According to EV93, MgCd2Hg2S5 in R3m has an orientationally averaged effective hole mass (harmonic average) of 0.364 m0.
According to GGA-PBEsol, ZrTa$_3$C$_4$ in C2/m, No. 12 (-1.6% uniaxial deformation along [100]) has a calculated energy gap of 0.00 eV.
At the RPA@r2SCAN level, ZrTi$_2$N in Cmmm, No. 65 (remark: doubtful: it includes the strain energy of another functional's geometry) shows a ΔE$_f$ of -1.00 eV per atom.
According to SCAN+rVV10, ZrMo$_2$SnTe$_8$ in P2/m, No. 10 (at 4 GPa) has a calculated energy gap of 0.00 eV.
At the rev-vdW-DF2 level, Bi2Te3-type In$_2$Te$_3$ shows a mean density of states in a window of roughly ±0.2 eV centred on E$_F$ of 0.292 states/eV per atom.
At the GGA-PBEsol level, Cu$_6$InSn in P$\bar{6}$m2, No. 187 shows a volume per atom of 13.8 Å³/atom.
According to TPSSh, Be$_6$CdHgSe$_8$ in F$\bar{4}$3m, No. 216 (same cell size and shape as Be$_6$CdHgS$_8$) has a calculated min. direct gap of 2.836 eV and a median optical transition energy of 7.225 eV.
According to r2SCAN-L, NiAl in Pmmn, No. 59 (remark: doubtful: it includes the strain energy of another functional's geometry) has a ΔE relative to the CsCl-type structure of 60.51 meV atom⁻¹.
According to HSE, Ag$_7$Mg in Fmmm, No. 69 has a volume per atom of 17.8 Å³/atom.
At the SevenNet-0 (machine-learned potential) level, Ca$_4$Cu$_2$S$_5$O in C2/m, No. 12 shows a ΔE$_f$ of -1.49 eV per atom.
At the EAM (force field) level, B2 MoW shows a volume per atom of 15.9 Å³/atom.
According to DFT-LDA, ZrW$_2$AlC$_2$ in P6$_3$/mmc, No. 194 (remark: doubtful: the average over energy may be far from the value at the Fermi level itself, and can even change the other way) has a mean density of states in a window of roughly ±0.4 eV centred on E$_F$ of 0.449 states/eV per atom.